1. Ge(100)-2×1 covered by OH and H (one each per dimer), same-side OH arrangement along the dimer row, reaction O-H* + AlMe2(OiPr) → O-AlMe(OiPr)* + CH4 (first ligand exchange), 1.28 nm² cell: r2SCAN+rVV10 (remark: not checked against measurements) adsorption energy prior to reaction, negative for binding -1.94 eV, reaction energy from separated reactants to separated products -2.07 eV, reaction energy at the most stable site found, from separated reactants to separated products -2.72 eV, E_rxn with the gaseous product still adsorbed, relative to the separated reactants -2.28 eV, desorption energy of the volatile product 0.21 eV